crystal & space group & system & theory & remark & result \\
\hline
barium-doped HfO$_2$ in the polar Pca2_1 phase, Ba on 3.12% of cation sites with compensating V_O on 1.56% of O sites & - & epitaxial constraint: polar phase (111), biaxial strain +3%, orientation of lowest energy for this phase, 1 SQS, Hf$_{31}$BaO$_{63}$ & HSE06 on r²SCAN+rVV10 geometries & not checked against measurements & energy relative to the polar orthorhombic Pca2_1 film 0.0 meV per formula unit \\
C2H5SH adsorbed on the clean RuAl(110) surface & - & associative (non-dissociative) adsorption at 1.00 nm⁻² & r²SCAN+rVV10 & at best metastable, as a reacted form is lower in r2SCAN+rVV10 & shortest S(adsorbate)-Ru(surface) bond length 2.29 Å; largest change in S-C bond length on adsorption 0.020 Å; largest change in S-H bond length on adsorption 0.019 Å \\
MnP-type nickel monosilicide & Pnma, No. 62 & diffusion of the Co$_\text{Ni}$-V$_\text{Ni}$ complex, path: the lowest for long-range travel along one line & RPBE & not checked against measurements & activation energy for migration 2.40 eV \\
lutetium-doped Hf$_{0.5}$Zr$_{0.5}$O$_2$ in the polar Pca2_1 phase, Lu on 6.25% of cation sites with compensating V_O on 1.56% of O sites & - & (001) thin film under 0% epitaxial strain, equal biaxial, one Hf$_{15}$Zr$_{15}$Lu$_2$O$_{63}$ SQS supercell, single-domain, Cartesian 1 along the longest lattice vector of the polar cell, 3 along +P with fluorite as the zero of polarization & GGA-PBEsol & not checked against measurements & d$_{33}$,f along the film normal -3.42 pm/V \\